## SnN₂Se₂ [C2/m], (100) facet, Se termination above N
r²SCAN+rVV10 results
outer atoms move out from slab middle (Se): 0.36 Å

## CaZnSn [P63mc], (10-12) surface, ending in half a plane of Zn over Sn and 2 Ca
r²SCAN results
work function: 3.46 eV

## Mg3TeSe2 [Cc], Li on Mg's site, site 4a at 0.03 0.24 0.5
r²SCAN+rVV10 with HSE06 band edges results
remark: further charges may be stable
zero phonon line (electron capture at charge 0): 2.14 eV
relaxation energy (electron capture at charge 0): 0.66 eV
mean phonon energy (electron capture at charge 0): 24 meV
lower bound on the Huang Rhys factor (electron capture at charge 0): 27.2
classical barrier to nonradiative capture (electron capture at charge 0): 0.84 eV
emission peak if radiative (electron capture at charge 0): 1.48 eV

## B2 MgAu, (111) facet, Mg termination above Au
r²SCAN results
work function: 3.45 eV

## C₂HAgN₄O₂ [P2₁/c]
r²SCAN+rVV10 results
exfoliation energy: 21.5 meV/Å²
exfoliation energy: 70 meV/atom
layer ionisation energy: 5.94 eV
layer electron affinity: 4.08 eV
layer thickness between outermost nuclei: 2.74 Å

## Ca3AlP3 [Pnma], C on P's site, site 4c at 0.04 0.25 0.35, in the growth that favours it most
r²SCAN with HSE06 band edges results
remark: further charges may be stable
formation energy with Fermi level at valence band top (charge +2): 2.83 eV
formation energy with Fermi level at valence band top (charge +1): 3.01 eV
formation energy with Fermi level at valence band top (charge 0): 2.37 eV
formation energy with Fermi level at valence band top (charge -1): 2.63 eV

## chalcopyrite ZnSiSb₂, Sb_Si center
r²SCAN+rVV10 with HSE06 band edges results
remark: further charges may be stable
unpaired electrons (charge +1): 0.00
unpaired electrons (charge 0): 1

## PdAl [P2₁3], (111) facet, Pd termination above 3 Al
r²SCAN results
work function: 4.53 eV

## Ba(OH)Br (barium hydroxybromide) [Pnma], (001) facet, Br termination above BaH
r²SCAN results
empty surface states below conduction bottom: 0.13 eV
tensile surface stress averaged over directions: 0.1 N/m

## Hf₅Te₄ [I4/m], (110) facet, Te termination above Hf
r²SCAN results
tensile surface stress averaged over directions: -0.7 N/m

## NaDySe₂ [R3̄m], N_Se center, in the growth regime where the defect forms most readily
r²SCAN+rVV10 with HSE06 band edges results
remark: further charges may be stable
formation energy with Fermi level at valence band top (charge +1): 2.34 eV
formation energy with Fermi level at valence band top (charge 0): 2.30 eV
formation energy with Fermi level at valence band top (charge -1): 2.63 eV

## BN (boron nitride) [F4̄3m], V_N–Hᵢ complex
HSE results
remark: v_N–H_i can rearrange into a lower defect; v_N can rearrange into a lower defect
binding energy (positive if they attract) (between neutral defects): 5.32 eV

## beta-germanium(IV) selenide [P2$_1$/c, monoclinic], Dy substituting for Ge, site 4e at 0.17 0.15 0.28
r²SCAN+rVV10 with HSE06 band edges results
remark: 4f levels left out
transition level above valence band (+1/-1): 0.90 eV
transition level below conduction band (+1/-1): 1.54 eV

## PbHg₂Cl₆ [P1̄]
r²SCAN+rVV10 results
nearest neighbours (Hg–Cl): 2.35 Å
nearest neighbours (Pb–Cl): 2.85 Å

## Cs2S2O6 [P63mc], (10-10) surface, ending in half a plane of Cs over O
r²SCAN results
surface energy: 0.20 J/m2

## Dy(H₂PO₂)₃ [C2/m], V_H center, 8j site at (0.24, 0.19, 0.87)
DD-RSH-CAM results
remark: By its imaginary polar vibration the perfect crystal would distort at 0 K, and these numbers are for the undistorted form; 4f levels left out
transition level above valence band (+1/0): 4.59 eV
transition level below conduction band (+1/0): 4.69 eV
transition level above valence band (0/-1): 5.63 eV
transition level below conduction band (0/-1): 3.64 eV